Computed values

According to PBE0-D3(BJ)//ωB97X-D3(BJ), the gas-phase protolysis Ti(CH3)2Cp2 + CH3OH → Ti(CH3O)(CH3)2Cp + CpH (remark: the same calculation in ωB97M-V missed its lab check on transition metals' reaction enthalpies) has a ΔH of reaction at 298 K of -5.8 kJ mol⁻¹.
According to ωB97M-V//ωB97X-D3(BJ), the bimolecular gas-phase exchange MoI₄ + SiH₂Cl₂ → MoHI₃ + SiHCl₂I (remark: not checked against measurements) has a ΔH of reaction at 298 K of 43.3 kJ mol⁻¹, a ΔG_r at 1 bar and 100 °C of 31.6 kJ mol⁻¹, a ΔG_r at 1 bar and 200 °C of 27.7 kJ mol⁻¹, a ΔG_r at 1 bar and 300 °C of 23.5 kJ mol⁻¹ and a ΔG_r at 1 bar and 400 °C of 19.2 kJ mol⁻¹.
According to PW6B95-D3(BJ)//ωB97X-D3(BJ), the gas-phase abstraction Co(acac)2 + CH3 → Co(CH3C(O)CHC(CH2)O)(acac) + CH4 (acac: acetylacetonate) (remark: the same calculation in ωB97M-V missed its lab check on transition metals' reaction enthalpies) has a ΔH of reaction at 298 K of -53.5 kJ mol⁻¹.
According to PW6B95-D3(BJ)//ωB97X-D3(BJ), the protolytic elimination of HCl from MoCl₄ + H₂O₂ to form Mo(OOH)Cl₃ in the gas phase (remark: the same calculation in ωB97M-V missed its lab check on transition metals' reaction enthalpies) has a ΔH of reaction at 298 K of 0.5 kJ mol⁻¹.
According to PBE0-D3(BJ)//ωB97X-D3(BJ), the bimolecular gas-phase exchange TaI₅ + GeH₄ → TaHI₄ + GeH₃I (remark: not checked against measurements) has a ΔH of reaction at 298 K of 21.5 kJ mol⁻¹.
At the PBE0-D3(BJ)//ωB97X-D3(BJ) level, the gas-phase abstraction Rh(EtCp)(chd) + Br → Rh(cyclo[C(CH2CH2)CHCHCHCH])(chd) + HBr (chd: 1,3-cyclohexadiene) (remark: the same calculation in ωB97M-V missed its lab check on transition metals' reaction enthalpies) shows a ΔH of reaction at 298 K of 49.8 kJ mol⁻¹.
At the PW6B95-D3(BJ)//ωB97X-D3(BJ) level, the gas-phase oxidative addition Ru(chd)(CO)2 + PH3 → RuH(PH2)(chd)(CO)2 (chd: 1,3-cyclohexadiene) (remark: the same calculation in ωB97M-V missed its lab check on transition metals' reaction enthalpies; a species has a lower, rearranged form; the path may end in a higher isomer of the product) shows a ΔH of reaction at 298 K of -68.0 kJ mol⁻¹.
According to ωB97M-V//ωB97X-D3(BJ), the gas-phase abstraction Rh(C2H4)2(acac) + O → Rh(CH3C(O)CHC(CH2)O)(C2H4)2 + OH (acac: acetylacetonate) (remark: this method missed its lab check on transition metals' reaction enthalpies) has a ΔH of reaction at 298 K of -34.0 kJ mol⁻¹, a ΔG_r at 1 bar and 100 °C of -43.5 kJ mol⁻¹, a ΔG_r at 1 bar and 200 °C of -46.6 kJ mol⁻¹, a ΔG_r at 1 bar and 300 °C of -49.8 kJ mol⁻¹ and a ΔG_r at 1 bar and 400 °C of -53.2 kJ mol⁻¹.
At the PBE0-D3(BJ)//ωB97X-D3(BJ) level, the protolytic elimination of CH₄ from SiHF(CH₃)₂ + HF to form SiHF₂CH₃ in the gas phase shows a ΔH of reaction at 298 K of -143.3 kJ mol⁻¹.
At the r²SCAN-D4//ωB97X-D3(BJ) level, the gas-phase protolysis MoH2Cp2 + CH3CH2OH → MoH(CH3CH2O)Cp2 + H2 (remark: the same calculation in ωB97M-V missed its lab check on transition metals' reaction enthalpies) shows a ΔH of reaction at 298 K of 10.1 kJ mol⁻¹.
At the r²SCAN-D4//ωB97X-D3(BJ) level, the gas-phase ligand exchange Pt(CH2CHCH2)2 + AlH3 → PtH(CH2CHCH2) + AlH2(CH2CHCH2) (remark: not checked against measurements) shows a ΔH of reaction at 298 K of 74.7 kJ mol⁻¹.
At the PBE0-D3(BJ)//ωB97X-D3(BJ) level, the protolytic elimination of HF from NbHF₄ + H₂ to form NbH₂F₃ in the gas phase (remark: the same calculation in ωB97M-V missed its lab check on transition metals' reaction enthalpies) shows a ΔH of reaction at 298 K of 157.1 kJ mol⁻¹.
According to PBE0-D3(BJ)//ωB97X-D3(BJ), the gas-phase ligand exchange Ir(CH2CHCHCH2)Cp + Al(CH3)3 → Ir(CH2CHCHCH2)(CH3) + Al(CH3)2Cp (remark: not checked against measurements) has a ΔH of reaction at 298 K of 174.6 kJ mol⁻¹.
At the PW6B95-D3(BJ)//ωB97X-D3(BJ) level, the bimolecular gas-phase exchange TaH₂Br₃ + BH₃ → TaH₃Br₂ + BH₂Br (remark: not checked against measurements) shows a ΔH of reaction at 298 K of 69.4 kJ mol⁻¹.
At the PW6B95-D3(BJ)//ωB97X-D3(BJ) level, the gas-phase ligand exchange Cu(acac)2 + Si2H6 → CuH(acac) + CH3C(O)CHC(CH3)OSiH2SiH3 (acac: acetylacetonate) (remark: not checked against measurements) shows a ΔH of reaction at 298 K of 115.6 kJ mol⁻¹.
According to CCSD(T)//ωB97X-D3(BJ), the gas-phase protonolysis of the In–Cp bond in CpIn by HCl, giving InCl + CpH has a ΔH of reaction at 298 K of -17.2 kJ mol⁻¹.
According to ωB97M-V//ωB97X-D3(BJ), the gas-phase oxidative addition MoCp2 + GeH4 → MoH(GeH3)Cp2 (remark: this method missed its lab check on transition metals' reaction enthalpies) has a ΔH of reaction at 298 K of -140.1 kJ mol⁻¹, a ΔG_r at 1 bar and 100 °C of -77.1 kJ mol⁻¹, a ΔG_r at 1 bar and 200 °C of -60.6 kJ mol⁻¹, a ΔG_r at 1 bar and 300 °C of -44.4 kJ mol⁻¹ and a ΔG_r at 1 bar and 400 °C of -28.5 kJ mol⁻¹.
At the PW6B95-D3(BJ)//ωB97X-D3(BJ) level, the vapor-phase conversion of GaF₃ to Ga((CH₃)₃CNH)F₂ by protonolysis with (CH₃)₃CNH₂ (byproduct HF) shows a ΔH of reaction at 298 K of 18.4 kJ mol⁻¹.
At the PW6B95-D3(BJ)//ωB97X-D3(BJ) level, the gas-phase insertion reaction of SiHCl with SiCl(CH₃)₃ giving CH₃Si(CH₃)₂SiHCl₂ shows a ΔH of reaction at 298 K of -174.2 kJ mol⁻¹.
At the r²SCAN-D4//ωB97X-D3(BJ) level, the gas-phase reaction of RhCl₃ with HF giving the oxidative-addition product RhHCl₃F (remark: the same calculation in ωB97M-V missed its lab check on transition metals' reaction enthalpies; a ground state's spin is unsure; a species has a lower, rearranged form) shows a ΔH of reaction at 298 K of 83.4 kJ mol⁻¹.
At the r²SCAN-D4//ωB97X-D3(BJ) level, the gas-phase abstraction SiH(CH3)3 + NH2 → SiH(CH2)(CH3)2 + NH3 shows a ΔH of reaction at 298 K of -25.0 kJ mol⁻¹.
At the PW6B95-D3(BJ)//ωB97X-D3(BJ) level, the gas-phase oxidative addition Rh(EtCp) + H2O → RhH(EtCp)(OH) (remark: the same calculation in ωB97M-V missed its lab check on transition metals' reaction enthalpies) shows a ΔH of reaction at 298 K of -104.9 kJ mol⁻¹.
According to ωB97M-V//ωB97X-D3(BJ), the gas-phase ligand exchange Co(Me-amd)2 + SiH2Cl2 → Co(Me-amd)Cl + SiH2ClN(C(CH3)(NCH3))(CH3) (Me-amd: N,N'-dimethylacetamidinate) (remark: not checked against measurements) has a ΔH of reaction at 298 K of -23.5 kJ mol⁻¹, a ΔG_r at 1 bar and 100 °C of -30.3 kJ mol⁻¹, a ΔG_r at 1 bar and 200 °C of -32.0 kJ mol⁻¹, a ΔG_r at 1 bar and 300 °C of -33.7 kJ mol⁻¹ and a ΔG_r at 1 bar and 400 °C of -35.3 kJ mol⁻¹.
At the ωB97M-V//ωB97X-D3(BJ) level, the protolytic elimination of HI from Hf(CH₃O)I₃ + CH₃OH to form Hf(CH₃O)₂I₂ in the gas phase (remark: this method missed its lab check on transition metals' reaction enthalpies) shows a ΔH of reaction at 298 K of -12.9 kJ mol⁻¹, a ΔG_r at 1 bar and 100 °C of -11.3 kJ mol⁻¹, a ΔG_r at 1 bar and 200 °C of -10.6 kJ mol⁻¹, a ΔG_r at 1 bar and 300 °C of -10.0 kJ mol⁻¹ and a ΔG_r at 1 bar and 400 °C of -9.4 kJ mol⁻¹.